{"formula": "MgIrZn", "case": "(110)-cut slab, ~9 Å thick, outermost Mg replaced by In", "xc": "HISS+SOC", "density of states within about 0.2 eV of the Fermi level [states/eV per atom]": 0.364}
{"formula": "Ni3Sb2As2(010) surface", "sg": "P21/c", "case": "film 15.9 angstroms in thickness", "xc": "r2SCAN", "density of states within about 0.2 eV of the Fermi level [states/eV per atom]": 0.526}
{"formula": "BaIr2In5(100) surface", "sg": "Immm", "case": "film 4.3 angstroms in thickness", "xc": "r2SCAN", "density of states within about 0.2 eV of the Fermi level [states/eV per atom]": 0.467}
{"formula": "half-Heusler ZrRuSb(110) surface", "case": "film 11.1 angstroms in thickness", "xc": "r2SCAN", "density of states within about 0.2 eV of the Fermi level [states/eV per atom]": 0.888}
{"formula": "SrZnGa(11-20) surface", "sg": "P63/mmc", "case": "film 6.8 angstroms in thickness", "xc": "HISS+SOC", "remark": "doubtful", "density of states within about 0.2 eV of the Fermi level [states/eV per atom]": 0.628}
{"formula": "Au4CuGa(010) surface", "sg": "Cmmm", "case": "film 21.7 angstroms in thickness", "xc": "PBEsol", "remark": "doubtful", "density of states within about 0.2 eV of the Fermi level [states/eV per atom]": 0.262}
{"formula": "Pu2Ni2In", "sg": "P4/mbm", "case": "(100) surface, 7.1 Å film", "xc": "PBEsol", "remark": "not the ground state", "density of states within about 0.2 eV of the Fermi level [states/eV per atom]": 3.359, "spin polarisation near the Fermi level [%]": 84.36, "largest spin moment on one atom [μB]": 4.929}
{"formula": "LaZn5Ga2", "sg": "Immm", "xc": "PBEsol", "density of states within about 0.2 eV of the Fermi level [states/eV per atom]": 0.297}
{"formula": "VMo2B2(101) surface", "sg": "P4/mbm", "case": "film 5.5 angstroms in thickness", "xc": "r2SCAN", "density of states within about 0.2 eV of the Fermi level [states/eV per atom]": 0.515}
{"formula": "WMo9", "sg": "P4/mmm", "xc": "HSE12", "remark": "doubtful", "density of states within about 0.2 eV of the Fermi level [states/eV per atom]": 0.412}
{"formula": "Y3Pd2(100) surface", "sg": "P4/mbm", "case": "film 7.7 angstroms in thickness", "xc": "HISS", "density of states within about 0.2 eV of the Fermi level [states/eV per atom]": 0.880}
{"formula": "Pt4NiCu5(100) surface", "sg": "C2/m", "case": "film 13.0 angstroms in thickness", "xc": "optPBE-vdW", "density of states within about 0.2 eV of the Fermi level [states/eV per atom]": 0.830, "spin polarisation near the Fermi level [%]": -19.43, "largest spin moment on one atom [μB]": 0.614}
{"formula": "α′-Ag3In", "xc": "BEEF-vdW", "density of states within about 0.2 eV of the Fermi level [states/eV per atom]": 0.324, "mean Fermi velocity [10⁵ m/s]": 11.77}
{"formula": "Pd4As(001) surface", "sg": "P-421c", "case": "film 8.5 angstroms in thickness", "xc": "r2SCAN", "density of states within about 0.2 eV of the Fermi level [states/eV per atom]": 0.607}
{"formula": "L12 Ni3Fe", "sg": "Pm-3m", "measured": "ordered moment = 2.97 μB (Cu3Au type (L1_2), for Fe, 298 K, neutron diffraction and magnetization)", "xc": "PBEsol+SOC", "density of states within about 0.2 eV of the Fermi level [states/eV per atom]": 0.781, "largest spin moment on one atom [μB]": 2.828, "largest orbital moment on one atom, in size [μB]": 0.055}
{"formula": "TaAl6", "case": "(101) film, about 8 Å thick ({771} on the underlying cubic axes)", "xc": "r2SCAN", "density of states within about 0.2 eV of the Fermi level [states/eV per atom]": 0.543}
{"formula": "Hf2ZnSi", "sg": "P21/m", "case": "(100) surface, 9.9 Å film", "xc": "PBEsol", "density of states within about 0.2 eV of the Fermi level [states/eV per atom]": 0.746}
{"formula": "LaPtAuAl5", "sg": "Imm2", "xc": "r2SCAN+rVV10", "density of states within about 0.2 eV of the Fermi level [states/eV per atom]": 0.279}
{"formula": "Mg3RhGa2(010) surface", "sg": "Immm", "case": "film 8.8 angstroms in thickness", "xc": "PBEsol", "density of states within about 0.2 eV of the Fermi level [states/eV per atom]": 0.479}
{"formula": "dicobalt nitride(100) surface", "sg": "Pnnm", "case": "film 6.3 angstroms in thickness", "xc": "WC", "remark": "doubtful: the average over energy may be far from the value at the Fermi level itself, and can even change the other way", "density of states within about 0.2 eV of the Fermi level [states/eV per atom]": 1.190}
{"formula": "YMn2PN(100) surface", "sg": "Cmcm", "case": "film 3.6 angstroms in thickness", "xc": "r2SCAN", "remark": "doubtful", "density of states within about 0.2 eV of the Fermi level [states/eV per atom]": 0.342}
{"formula": "MgAu4Zn2Al(10-10) surface", "sg": "R-3m", "case": "film 3.9 angstroms in thickness", "xc": "HSE06", "density of states within about 0.2 eV of the Fermi level [states/eV per atom]": 0.259}
{"formula": "TiTaB3", "sg": "Cmcm", "xc": "HSE06", "density of states within about 0.2 eV of the Fermi level [states/eV per atom]": 0.128}
{"formula": "Ni3Cu2Ga(010) surface", "sg": "Cmmm", "case": "film 10.9 angstroms in thickness", "xc": "PBEsol", "density of states within about 0.2 eV of the Fermi level [states/eV per atom]": 0.629}
{"formula": "V4Mo3", "sg": "R-3m", "case": "(0001) surface, 6.2 Å film", "xc": "r2SCAN+SOC", "density of states within about 0.2 eV of the Fermi level [states/eV per atom]": 1.451}
{"formula": "MgPt2Al(100) surface", "sg": "I4/mmm", "case": "film 10.2 angstroms in thickness", "xc": "r2SCAN", "density of states within about 0.2 eV of the Fermi level [states/eV per atom]": 0.398}
{"formula": "SrInP(100) surface", "sg": "P4/nmm", "case": "film 10.7 angstroms in thickness", "xc": "r2SCAN", "density of states within about 0.2 eV of the Fermi level [states/eV per atom]": 0.348}
{"formula": "Zr5TiZn4(110) surface", "sg": "P4/mmm", "case": "film 4.6 angstroms in thickness", "xc": "HSE12", "density of states within about 0.2 eV of the Fermi level [states/eV per atom]": 0.501}
{"formula": "RhAu2Zn3(110) surface", "sg": "P4/mmm", "case": "film 6.4 angstroms in thickness", "xc": "PBEsol", "remark": "doubtful", "density of states within about 0.2 eV of the Fermi level [states/eV per atom]": 0.317}
{"formula": "Au3In2Sb(010) surface", "sg": "Cmcm", "case": "film 3.7 angstroms in thickness", "xc": "PBEsol", "density of states within about 0.2 eV of the Fermi level [states/eV per atom]": 0.491}
{"formula": "ScAgGe(11-20) surface", "sg": "P-6m2", "case": "film 6.5 angstroms in thickness", "xc": "optPBE-vdW", "density of states within about 0.2 eV of the Fermi level [states/eV per atom]": 0.629}
{"formula": "Au3Sn2Bi2", "sg": "C2/m", "xc": "r2SCAN", "density of states within about 0.2 eV of the Fermi level [states/eV per atom]": 0.364}